| formula | space group | system | functional | result | measured |
|---|---|---|---|---|---|
| Cu9Mn2Sb | P4/mmm, No. 123 | - | PBEsol | calculated band gap 0.00 eV | - |
| trirutile iron tellurate | - | - | rSCAN | largest spin moment on one atom 4.169 μB | ordered moment = 4.19 μB (for Fe, 4.2 K) |
| In3B2P5 | R-3m, No. 166 | - | vdW-DF-cx | density of states within about 0.2 eV of the Fermi level 0.351 states/eV per atom | - |
| Sc2Pb2O5 | C2/m, No. 12 | - | r2SCAN | formation energy -2.57 eV per atom | - |
| ZrNbAg12Sb2 | I4/mmm | - | r2SCAN | density 9.479 g/cm³; mean distance to the nearest neighbour 2.929 Å; lattice constant a 8.596 Å; lattice constant c 8.165 Å; mean distance from the Ag site to its 12 nearest neighbours 2.990 Å | - |
| RhKF6 | R-3, No. 148 | (10-10) in-plane biaxial strain of +2% | PBEsol | magnetic moment 0.25 μB per atom | - |
| VPtSe2Te2 | P3m1 | - | rev-vdW-DF2 | formation energy -0.38 eV per atom | - |
| Sn5Se6 | R-3m, No. 166 | - | r²SCAN+rVV10 | density of states within about 0.4 eV of the Fermi level 0.391 states/eV per atom | - |
| CsBrF2 | R-3m, No. 166 | - | HSE06 | formation energy -1.84 eV per atom | - |
| RuTi6TeSe | P-62c, No. 190 | - | PET-OMat-S (machine-learned potential) | formation energy -0.50 eV per atom | - |
| TiCs2F2Cl4 | C2/m, No. 12 | - | HSEsol | onset of strong absorption (10 per μm) 3.895 eV; reflectance at 589 nm 7.424 %; refractive index at 589 nm 1.749; extinction coefficient at 589 nm 0.000; refractive index at 193 nm 1.869; extinction coefficient at 193 nm 0.241 | - |
| Al3MnY3SiGe | P-6, No. 174 | ferromagnetic configuration | PBEsol | density of states within about 0.4 eV of the Fermi level 0.513 states/eV per atom; spin polarisation near the Fermi level -47.17 %; largest spin moment on one atom 2.047 μB | - |